First-principles data

Compound & Case & Method & Remark & Result \\
\hline
amorphous phase of In-Ga-Zn-O with 2:1:3 cation stoichiometry & O atom (bonded to 2 In, 1 Ga and 1 Zn at 1.94 to 2.42 Å), defect-free, melt-quenched sample 4 & r2SCAN with semicore states & such values missed their lab check; a learned potential made the glass & NQCC C_Q for ¹⁷O 2.06 MHz \\
am-In$_2$O$_3$ & O atom (bonded to 4 In; 2.70 Å from the defect) at interstitial H (charge +1; as a hydroxyl; nearest metals In at 2.6 Å, In at 2.6 Å, In at 2.6 Å, In at 2.7 Å and In at 2.8 Å) & DFT (r2SCAN) & such values missed their lab check; a learned potential made the glass & NQCC C_Q for ¹⁷O 1.80 MHz; quadrupolar asymmetry parameter η$_Q$ 0.46 \\
amorphous Ga2O3 & O atom (bonded to 3 Ga; 3.60 Å from the defect) at an O vacancy (charge +2; the missing O was bonded to 3 Ga; nearest metals Ga at 2.1 Å, Ga at 2.1 Å, Ga at 2.2 Å, Ga at 3.1 Å and Ga at 3.1 Å) & HSE06 on r2SCAN geometries & such values missed their lab check; a learned potential made the glass & NQCC C_Q for ¹⁷O 4.04 MHz \\
amorphous Ga-Zn oxide (Ga:Zn = 1:5) & O atom (bonded to 4 Zn; 3.74 Å from the defect) at an O vacancy (charge +2; the missing O was bonded to 1 Ga and 2 Zn; nearest metals Ga at 2.4 Å, Zn at 2.7 Å, Zn at 2.7 Å, Zn at 2.7 Å and Zn at 2.8 Å) & DFT (r2SCAN) & such values missed their lab check; a learned potential made the glass & NQCC C_Q for ¹⁷O 1.42 MHz; quadrupolar asymmetry parameter η$_Q$ 0.70 \\
amorphous InZnO_x (In/Zn = 1/5) & O atom (bonded to 4 Zn; 3.01 Å from the defect) at interstitial H (charge -1; as a hydroxyl; nearest metals Zn at 2.3 Å, Zn at 2.5 Å, Zn at 2.5 Å, Zn at 2.5 Å and In at 2.8 Å) & DFT (r2SCAN) & such values missed their lab check; a learned potential made the glass; it may ionize in a larger cell; metals trap two of the electrons, and in HSE06 such forms are almost never as stable as charge +1; includes a lasting rearrangement of the glass & NQCC C_Q for ¹⁷O 2.84 MHz; quadrupolar asymmetry parameter η$_Q$ 0.86 \\
amorphous In-Ga-Zn oxide (In:Ga:Zn = 3:1:1) & O atom (bonded to 1 In and 2 Zn; 3.73 Å from the defect) at interstitial H (charge +1; as a hydroxyl; nearest metals Zn at 2.4 Å, Zn at 2.4 Å, In at 2.7 Å, In at 2.9 Å and Ga at 3.0 Å) & LAK on r2SCAN geometries & such values missed their lab check; a learned potential made the glass & NQCC C_Q for ¹⁷O 4.92 MHz \\
amorphous phase of In-Ga-Zn-O with 10:1:1 cation stoichiometry & O atom (bonded to 3 In and 1 Zn; 3.47 Å from the defect) at an O vacancy (charge 0; the missing O was bonded to 3 In and 1 Zn; nearest metals In at 2.1 Å, In at 2.1 Å, Zn at 2.6 Å, In at 2.9 Å and Zn at 3.7 Å) & LAK on r2SCAN geometries & such values missed their lab check; a learned potential made the glass & NQCC C_Q for ¹⁷O 1.81 MHz \\
amorphous phase of In-Ga-Zn-O with 3:2:1 cation stoichiometry & O atom (bonded to 2 In and 1 Zn; to 3 In and 1 Zn without the defect; 3.74 Å from the defect) at an O vacancy (charge 0; the missing O was bonded to 1 In, 1 Ga and 1 Zn; nearest metals In at 1.8 Å, Ga at 2.5 Å, Zn at 2.6 Å, Zn at 2.7 Å and In at 3.3 Å) & DFT (r2SCAN) & such values missed their lab check; a learned potential made the glass; it may ionize in a larger cell & NQCC C_Q for ¹⁷O 2.96 MHz; quadrupolar asymmetry parameter η$_Q$ 0.64 \\